{"formula": "greenockite (cadmium(II) sulfide)", "case": "V_S⁰, supercell of 36 atoms, under cadmium-rich conditions", "xc": "r²SCAN", "formation energy [eV]": 1.51}
{"formula": "monoclinic LiH₂N", "sg": "C2, monoclinic", "case": "V_H⁰ (site 2 of 2), 32-atom supercell, elemental reference states", "xc": "PET-OMat-S (machine-learned potential)", "formation energy [eV]": 2.51}
{"formula": "tetragonal Cs₂SnBrI₅", "sg": "I4mm, tetragonal", "case": "Snᵢ⁰, 36-atom supercell, elemental reference states", "xc": "PBEsol", "remark": "doubtful", "formation energy [eV]": -0.42}
{"formula": "orthorhombic ordered Hf₀.₇₅Zr₀.₂₅O₂", "sg": "Pmm2, orthorhombic", "case": "V_Hf⁰ (site 2 of 2), 24-atom supercell, elemental reference states", "xc": "PBE", "remark": "doubtful: it includes the strain energy of another functional's geometry", "formation energy [eV]": 15.96}
{"formula": "Al3PAs2", "sg": "Imm2", "case": "neutral P vacancy, 30-atom cell, from the pure elements", "xc": "PBE+D3", "remark": "doubtful: it includes the strain energy of another functional's geometry", "formation energy [eV]": 4.44}
{"formula": "HfZrO3Te", "case": "neutral Zr vacancy in a sheet, 24-atom cell, from the pure elements", "xc": "PBEsol", "remark": "doubtful", "formation energy [eV]": 3.83}
{"formula": "trigonal CaZnO₂", "sg": "P3m1, trigonal", "case": "Zn_Ca⁰ (site 1 of 3), 36-atom supercell, elemental reference states", "xc": "r²SCAN", "remark": "doubtful: it includes the strain energy of another functional's geometry", "formation energy [eV]": 2.45}
{"formula": "Mo₂AlC MAX phase", "case": "Nᵢ⁰, 32-atom supercell, elemental reference states", "xc": "MACE-MPA-0 (machine-learned potential)", "formation energy [eV]": -1.36}